First-principles data

A Se–vacancy defect pair (Se_Si–V_Si) in Si (charge +1, spin 1/2, about Cs symmetry, nucleus: Si with 3 Si at 2.36 to 2.48 Å, 3.68 Å from the atom with the most spin, mean of 2 alike) was studied in r2SCAN on HSE06 geometries, where its spin-up minus spin-down electron count in the atom's Voronoi cell equals 0.029 electrons.